First-principles data

compound, symmetry, case, theory, remark, isotropic component of the germanium-73 hyperfine tensor [MHz], ⁷³Ge dipolar hyperfine constant T (A∥ = a_iso + 2T) [MHz]
zincblende SiGe, F-43m, "copper at the silicon position, an ordered alloy, charge -2, spin 1/2, about Cs symmetry, nucleus: Ge with 1 Cu at 2.36 Å and 3 Si at 2.38 to 2.41 Å, with the most spin", PBEsol on HSE06 geometries, the isotropic part lacks core polarization, -65.7, -7.35
diamond-cubic Ge, -, "vacancy, at the measured lattice, charge -1, spin 1/2, about Cs symmetry, nucleus: Ge with 4 Ge at 2.46 to 2.53 Å, 5.75 Å from the atom with the most spin", r²SCAN on HSE06 geometries, probably depends on the cell's size; sensitive to the k-mesh; the isotropic part lacks core polarization, -16.1, -1.93
argutite (GeO2), -, "nitrogen at the oxygen position complexed with an oxygen-site vacancy, charge +2, spin 1/2, about C2v symmetry, nucleus: Ge with 5 O at 1.85 to 1.87 Å and 1 N at 2.11 Å, 2.11 Å from the atom with the most spin", HSE06 hybrid DFT, the isotropic part lacks core polarization, 6.63, 0.28